First-principles data

optB88-vdW on rev-vdW-DF2 geometries gives an ordered monolayer of the phosphonic acid C12H11O3P (R-PO(OH)2 → RPO3H* + ½ H2, R = biphenyl-4-yl) on (111) face of bare platinum (molecular coverage 4.28 nm⁻², 2 per periodic cell) (remark: this kind of calculation missed its lab check; such changes were mostly too negative; noisy by about 0.05 eV) a coating-induced work function change of -2.05 eV.